Calculations on NiAgHf2 (Amm2, orthorhombic) with HSE06 yield an electronic density of states near the Fermi level (within about 0.2 eV) of 0.788 states/eV per atom and an avg. Fermi velocity v_F of 2.840 10⁵ m/s.
Calculations on RhAl (P2/m) with rev-vdW-DF2 yield an electronic density of states near the Fermi level (within about 0.2 eV) of 0.586 states/eV per atom.
Calculations on TiTaWAl (P4mm) with BEEF-vdW yield an electronic density of states near the Fermi level (within about 0.2 eV) of 0.594 states/eV per atom and an avg. Fermi velocity v_F of 2.804 10⁵ m/s.
With optB88-vdW, we obtain for Pb3Si5 (R3m, rhombohedral) an electronic density of states near the Fermi level (within about 0.2 eV) of 0.089 states/eV per atom.
With r²SCAN, we obtain for A15 trichromium silicide an electronic density of states near the Fermi level (within about 0.2 eV) of 0.649 states/eV per atom.
With AM05, we obtain for PdCuSb2 (P-3m1) an electronic density of states near the Fermi level (within about 0.2 eV) of 0.413 states/eV per atom.
Calculations on Ge3C (R-3m, rhombohedral) with HSEsol yield an electronic density of states near the Fermi level (within about 0.2 eV) of 0.061 states/eV per atom.
With vdW-DF-cx, we obtain for Sn2S2SeTe (P3m1, trigonal) (+1% [1-100] uniaxial strain, lateral dimensions fixed) an electronic density of states near the Fermi level (within about 0.2 eV) of 0.245 states/eV per atom, a strain energy per atom of 0.560 meV/atom and a uniaxial stress σ (positive in tension) of 0.782 GPa.
With OFR2, we obtain for Al3Zn (I4/mmm, tetragonal) an electronic density of states near the Fermi level (within about 0.2 eV) of 0.369 states/eV per atom and an avg. Fermi velocity v_F of 14.19 10⁵ m/s.
With AM05, we obtain for NiAu8 (I4/mmm) an electronic density of states near the Fermi level (within about 0.2 eV) of 0.381 states/eV per atom.
With LDA, we obtain for Zn2LaBaSi2 (P-3m1, trigonal) an electronic density of states near the Fermi level (within about 0.2 eV) of 0.617 states/eV per atom.
With PBEsol, we obtain for MoSrF6 (I4/m, tetragonal) an electronic density of states near the Fermi level (within about 0.2 eV) of 0.960 states/eV per atom, a near-E_F spin polarization of 100 %, a G_VRH of 17.73 GPa, an E_VRH of 46.11 GPa, an elastic stiffness coefficient c11 of 52.68 GPa and an elastic stiffness coefficient c12 of 42.24 GPa.
With vdW-DF3-opt2, we obtain for Au4Pt (I4/m, tetragonal) ((100) in-plane biaxial strain of +1.5%) an electronic density of states near the Fermi level (within about 0.2 eV) of 0.332 states/eV per atom, a strain energy per atom of 2.083 meV/atom and a mean in-plane stress (negative in compression) of 1.298 GPa.
Calculations on Ga2Ag2SSe3 (R3m, rhombohedral) with LDA yield an electronic density of states near the Fermi level (within about 0.2 eV) of 0.598 states/eV per atom.
With HSE03, we obtain for HfMo2N (Cmmm) (on the lattice of HfTi2N) an electronic density of states near the Fermi level (within about 0.2 eV) of 0.671 states/eV per atom and an avg. Fermi velocity v_F of 3.628 10⁵ m/s.
With LDA, we obtain for CuCdOS (P4/nmm, tetragonal) ((100) in-plane biaxial strain of -0.75%) an electronic density of states near the Fermi level (within about 0.2 eV) of 0.298 states/eV per atom.
Calculations on CuNi4Zr (F-43m, cubic) with PBEsol yield an electronic density of states near the Fermi level (within about 0.2 eV) of 0.624 states/eV per atom, a G_VRH of 94.43 GPa, an E_VRH of 244.8 GPa, an elastic stiffness coefficient c11 of 306.6 GPa, an elastic stiffness coefficient c12 of 146.9 GPa and an elastic stiffness coefficient c44 of 105.6 GPa.
Calculations on In2Au2Sb (P-3m1, trigonal) with LDA (remark: doubtful) yield an electronic density of states near the Fermi level (within about 0.2 eV) of 0.368 states/eV per atom.
Calculations on SnCuHf (P63mc, hexagonal) (-1% uniaxial strain parallel to [1-100]) with SCAN+rVV10 yield an electronic density of states near the Fermi level (within about 0.2 eV) of 0.355 states/eV per atom.
Calculations on PtSrSb (P-6m2, hexagonal) with LDA+SOC yield an electronic density of states near the Fermi level (within about 0.2 eV) of 0.518 states/eV per atom and an avg. Fermi velocity v_F of 5.715 10⁵ m/s.
With PBEsol+SOC, we obtain for GaCuTa4 (I422, tetragonal) an electronic density of states near the Fermi level (within about 0.2 eV) of 0.700 states/eV per atom.
Calculations on Sn2Cu2Pd (P-6m2, hexagonal) with HSE06 yield an electronic density of states near the Fermi level (within about 0.2 eV) of 0.216 states/eV per atom.
Calculations on Au2ScHgSi2 (P-6m2, hexagonal) with OFR2 yield an electronic density of states near the Fermi level (within about 0.2 eV) of 0.311 states/eV per atom.
Calculations on InTi (P4/mmm, tetragonal) (at the lattice parameters of TiAl) with optB88-vdW yield an electronic density of states near the Fermi level (within about 0.2 eV) of 0.708 states/eV per atom, an avg. Fermi velocity v_F of 3.897 10⁵ m/s, a direction-averaged Drude plasma frequency of 4.564 eV, an intraband plasma frequency ω_p (E ∥ ab) of 4.973 eV, a ħω_p,c of 3.608 eV and an orientationally averaged ρλ figure of merit of 10.60 10⁻¹⁶ Ω m².
Calculations on Zn2LaP2 (I4/mmm, tetragonal) with WC yield an electronic density of states near the Fermi level (within about 0.2 eV) of 0.310 states/eV per atom.
Calculations on SrYIr4 (F-43m) with HISS yield an electronic density of states near the Fermi level (within about 0.2 eV) of 0.647 states/eV per atom.
Calculations on Mn3Ir3CrV (P-6m2, hexagonal) with PBEsol yield an electronic density of states near the Fermi level (within about 0.2 eV) of 1.297 states/eV per atom.
Calculations on GaZn2Sc3 (P-3m1, trigonal) ((0001) in-plane biaxial strain of +0.8%) with r²SCAN yield an electronic density of states near the Fermi level (within about 0.2 eV) of 0.684 states/eV per atom, a strain energy per atom of 1.503 meV/atom and a mean in-plane stress (negative in compression) of 1.645 GPa.
Calculations on Ru2SrGeAs (I4mm, tetragonal) (biaxially strained by +3% in the (001) plane, cell otherwise fixed) with r²SCAN yield an electronic density of states near the Fermi level (within about 0.2 eV) of 0.476 states/eV per atom, a strain energy per atom of 28.18 meV/atom and a mean in-plane stress (negative in compression) of 7.434 GPa.
With HISS+SOC, we obtain for WTa2B2 (P4/mbm, tetragonal) an electronic density of states near the Fermi level (within about 0.2 eV) of 0.107 states/eV per atom.
Calculations on Zn2CuZr3 (P4/mmm, tetragonal) (at the lattice parameters of Ti3CuZn2) with r²SCAN yield an electronic density of states near the Fermi level (within about 0.2 eV) of 0.724 states/eV per atom.
With WC, we obtain for Al2Y6O (Fm-3m, cubic) an electronic density of states near the Fermi level (within about 0.2 eV) of 0.814 states/eV per atom.